First-principles data

compound & space group & functional & lattice constant a [Å] & lattice constant c [Å] & density [g/cm³] & mean distance to the nearest neighbour [Å] & shortest distance between two atoms [Å] \\
\hline
tetragonal Ni₃Co & I4/mmm, #139 & DFT-PBEsol & 3.452 & 6.959 & 9.414 & 2.441 & 2.441 \\